Calculated properties

| Compound | Space group | System | Method | Lowest zone-centre optic mode frequency (negative when imaginary) [1/cm] |
|---|---|---|---|---|
| PdTi₈ | I4/mmm, no. 139 | - | r²SCAN | -121.2 |
| iron diantimonide (FeSb₂) | I4/mcm, no. 140 | - | PET-OMat-S (machine-learned potential) | 42.52 |
| Li2HgSiSe2Te2 | Fmm2 | - | PBEsol | 25.02 |
| IrLu₂MgO₆ | R3̄, no. 148 | on the lattice of MgLu2CoO6 | PBEsol | -54.82 |
| CGaW₂ | R3m, no. 160 | - | HSE06 | 109.4 |
| Ge₂V₂Y | I4/mmm, no. 139 | - | LDA | 131.6 |
| RhSn₂ | I4/mcm, no. 140 | +3% biaxial strain in the (110) plane, other dimensions held | HSE06 | 79.59 |
| FeV₃ | Pm3̄n, no. 223 | - | HSE06 | 181.3 |
| Nb3Ru | Fm-3m | - | r²SCAN | 193.9 |
| Ir₃Ti | Pm3̄m, no. 221 | on the lattice of TiNi3 | HSE12s | 212.9 |
| CdI2-type silicon(IV) sulfide | P3̄m1, no. 164 | +3% biaxial strain in the (0001) plane | LDA | 233.5 |
| germanium carbide (GeC) | P6̄m2, no. 187 | - | CHGNet 0.3.0 (machine-learned potential) | 49.13 |
| Be₂Ge₂P₃Sb | C2, no. 5 | - | PBEsol | 102.6 |
| chromium disilicide (CrSi₂) | Fddd, no. 70 | +3% biaxial strain in the (001) plane, other dimensions held | HSE06 | 174.6 |
| O₃Sr₂Zn | Immm, no. 71 | - | LDA | -50.30 |
| strontium dioxide (SrO₂) | Immm, no. 71 | - | PBEsol | 183.5 |